First-principles data

At the PBEsol level, ordered AlP0.625Sb0.375 in #6 (+2.25% biaxial (010) strain at constant perpendicular cell length) shows a lowest optical phonon at the zone centre (negative if imaginary) of 43.50 cm⁻¹.
At the PET-OMAD-S (machine-learned potential) level, Be3Zn2SeTe4 in #160 shows a lowest optical phonon at the zone centre (negative if imaginary) of 38.06 cm⁻¹.